Calculated properties

* adsorbed SiC on Rh(211): r²SCAN+rVV10//rev-vdW-DF2 (remark: the same calculation in rev-vdW-DF2 missed its lab check; the slab's lower magnetic state isn't used) ΔEf (vs. CH4(g), SiH4(g), H2(g)) -0.59 eV
* unpassivated Ir(111) surface, reaction HfCl4 → HfCl3* + Cl* (dissociative adsorption), 1.02 nm² cell: transition-state theory on r²SCAN+rVV10 (remark: this method missed its lab check on barriers; the saddle may be that of another motion) log10 k (s⁻¹) for barrier crossing from the adsorbed state, 100 °C 6.5, log10 k (s⁻¹) for barrier crossing from the adsorbed state, 200 °C 7.9, log10 k (s⁻¹) for barrier crossing from the adsorbed state, 300 °C 8.8, log10 k (s⁻¹) for barrier crossing from the adsorbed state, 400 °C 9.4
* 4H-SiC (No. 186), vacancy-fluorine pair (V(Si)–F(i)), 4H polytype, charge -1, spin 1, on the hexagonal site of Si, about Cs symmetry, nucleus: C with 4 Si at 1.87 to 1.90 Å, 2.93 Å from the atom with the most spin: HSE06 ¹³C Fermi contact term a 6.66 MHz, ¹³C anisotropic hyperfine parameter b (A∥ = a + 2b) 1.24 MHz, atomic spin population (Voronoi partitioning) 0.023 electrons, Ns↑ − Ns↓ in the atom's PAW sphere 0.002 electrons, integrated p spin density inside the atomic PAW sphere 0.012 electrons
* gaseous LaBr⁺, doublet, cation of: lanthanum monobromide: ωB97X-D3(BJ) net Hirshfeld charge on the La atom 1.16 e, net Hirshfeld charge on the Br atom -0.16 e, Hirshfeld spin density on La 0.99, Hirshfeld spin density on Br 0.01
* clean (0001) facet of Ru, reaction PhPO3H2 → C6H6O3P* + H* (by O-H scission; PhPO3H2 = phenylphosphonic acid), 1.01 nm² cell, gas at 10 Pa: transition-state theory on r²SCAN+rVV10 (remark: this method missed its lab check on sticking probabilities) Arrhenius activation energy for reaction from the adsorbed state (250 °C) 0.08 eV, lg(A/s⁻¹) for the forward reaction of the adsorbed reactant, T = 250 °C 12.6, log10(k/s⁻¹) from the adsorbed state at 250 °C 11.8, base-10 logarithm of the reverse rate coefficient in s⁻¹ at 250 °C -0.3, log10 of the reaction probability per impingement at T = 250 °C 0.0
* Si0.5Ge0.5(100), with OH on each dimer's Si and H on its Ge, on alternate sides of the row, reaction OH* + aniline → NHPh* + H2O, 1.22 nm² cell, gas at 10 Pa: transition-state theory on HSE06-D3(BJ)//r²SCAN+rVV10 (remark: r2SCAN+rVV10 missed its lab check on sticking probabilities; one random arrangement of the alloy; with estimated vibrations) base-10 logarithm of the per-site net rate in s⁻¹ at 150 °C, assuming no competing reactions -10.9, base-10 logarithm of the per-site net rate in s⁻¹ at 250 °C, assuming no competing reactions -9.1, base-10 logarithm of the per-site net rate in s⁻¹ at 350 °C, assuming no competing reactions -7.8, base-10 logarithm of the per-site net rate in s⁻¹ at 450 °C, assuming no competing reactions -6.9
* gaseous Se(tBu)Cl: PBE0-D3(BJ) dipole moment of the molecule, μ 2.73 D, E_HOMO -6.40 eV, theoretical E_gap (HOMO-LUMO) 4.64 eV, zero-point energy (ZPE) 322.7 kJ mol⁻¹, standard-state entropy at 298 K 379 J/(mol K), harmonic frequency of the mode with the highest IR intensity 3040 cm^-1
* extra Li atom in densified amorphous SiO2, Fermi level at mid-gap: r²SCAN (remark: not checked against measurements; the glass is a bond-switching model) stable charge state q 1 e
* bare amorphous InGaZnO4, O atom (bonded to C, and to Ga of the surface) of intact adsorbed CO2, coverage 0.86 per nm²: PBEsol ΔSCF on r²SCAN+rVV10 geometries (remark: its lab check passed, but had no case like this; one small patch, and a learned potential made the glass; a bond of the surface opens) BE(O 1s) relative to E_vac of the surface prior to adsorption (single-line experimental calibration) 537.97 eV, EB(O 1s) − EB(substrate O 1s) 1.88 eV
* low-cristobalite SiO2(101) with 4.9 single silanol groups per square nanometre, reaction O-Hf(C5H5)(NMe2)2* + iPrOH → O-Hf(C5H5)(NMe2)(OiPr)* + HNMe2 (co-reactant's ligand exchange; following O-H* + HfCp(NMe2)3 → O-Hf(C5H5)(NMe2)2* + HNMe2; the grafted Hf is bonded to one O of the surface), 1.63 nm² cell: ωB97M-V//r²SCAN+rVV10 (remark: r2SCAN+rVV10 missed its lab check on barriers; a higher saddle may lie on the way; a lower path may exist) activation energy with respect to the adsorbed reactant 0.85 eV, relative energy of the transition state (zero = separated reactants) -0.07 eV
* body-centered cubic Ta, nitrogen hopping between interstitial positions, path: the lowest for long-range travel: GGA-PBEsol diffusion energy barrier 1.55 eV
* gas-phase reaction Zr(N(CH3)2)4 → ZrH(N(CH3)2)3 + CH3NCH2: transition-state theory on r²SCAN-D4//PBE0-D3(BJ) with Lindemann falloff (remark: the same calculation in ωB97M-V missed its lab check on main-group rates; the saddle lies below the separated products) log10 k (s⁻¹) at 300 °C in 100 Pa N2 -3.4
* F-terminated m-HfO2(-111) (18.3 F nm⁻²), surface Hf atom (bonded to 4 O and 4 F; 2.7 Å below the adsorbate-free surface's top heavy atom; one of 3 alike) beside intact adsorbed aniline, coverage 0.76 per nm²: r²SCAN on r²SCAN+rVV10 geometries (remark: the surface is metastable, as it has a lower form; a bond of the surface opens) ground-state q_Bader(Hf) 2.69 e, q_Bader(Hf) with the core hole (hole charge included) 2.86 e, range (max − min) of Hf 4f7/2 shifts over like atoms in the initial-state approximation 0.10 eV
* Ag (Fm-3m), Mn on Ag's site at the coherent twin boundary on (111): r²SCAN (remark: this method missed its lab check) change in fault energy per 1% of sites, estimated for a dilute random solid solution 0.0 mJ/m²
* SiMeCl3 adsorbed on bare cubic TaN(100), distorted, coverage 0.65 per nm², reacted: split into SiCH3Cl2 (on Ta) and Cl (on Ta), 1 Si-Cl bond opened: rev-vdW-DF2 (remark: the same calculation in r2SCAN+rVV10 missed its lab check; the thin slab distorts; the surface is metastable, as it has a lower form; other products may be lower) E_ads for reactive adsorption from the gas phase (negative if exothermic) -3.37 eV
* gas-phase reaction TeMeI → TeMe + I: a collision-limit estimate on ωB97M(2)//PBE0-D3(BJ) (remark: not checked against measurements; spin-orbit coupling is treated only roughly) log₁₀ of the upper-bound high-pressure-limit rate coefficient in s⁻¹ at 200 °C -2.8, log₁₀ of the upper-bound high-pressure-limit rate coefficient in s⁻¹ at 300 °C 0.3, log₁₀ of the upper-bound high-pressure-limit rate coefficient in s⁻¹ at 400 °C 2.6